Calculated properties

hexagonal aluminium monosulfide (space group No. 186) | PBE+D3(BJ) | hole mass (harmonic mean over directions): 0.618 m_e
monoclinic AlY2BN4 (space group No. 8), under an applied pressure of 7.5 GPa | r2SCAN meta-GGA (remark: doubtful) | hole mass (harmonic mean over directions): 1.875 m_e
In3GaS6 (space group R3) | revTPSS | hole mass (harmonic mean over directions): 0.669 m_e
orthorhombic ZrAg2BaTe4 (space group No. 35), uniaxial strain ε = +0.5% along [010] | AM05 | hole mass (harmonic mean over directions): 0.575 m_e
rhombohedral AlGaIn2O6 (space group No. 146) | SCAN (remark: doubtful) | hole mass (harmonic mean over directions): 1.776 m_e
orthorhombic ZrHf3O8 (space group No. 65), under an applied pressure of 10 GPa | DFT (PBEsol) (remark: doubtful) | hole mass (harmonic mean over directions): 0.699 m_e
In3GaAl2N6 (space group Cm), +2.4% biaxial strain in the (001) plane | rev-vdW-DF2 | hole mass (harmonic mean over directions): 0.360 m_e
Ga3Al3P5As (space group Pmm2) | DFT (PBE) | hole mass (harmonic mean over directions): 0.272 m_e
monoclinic Al3GaO6 (space group No. 8), +2% (100) biaxial strain | DFT (PBE) (remark: doubtful) | hole mass (harmonic mean over directions): 3.944 m_e
KLiO8I2 (space group R-3m) | DFT (PBEsol) (remark: doubtful) | hole mass (harmonic mean over directions): 3.312 m_e
tetragonal ZrHf2O6 (space group No. 139), under an applied pressure of 12 GPa | DFT (PBEsol) (remark: doubtful) | hole mass (harmonic mean over directions): 0.700 m_e
Pb2Se2VO8Cl (space group P21) | DFT-LDA | hole mass (harmonic mean over directions): 2.476 m_e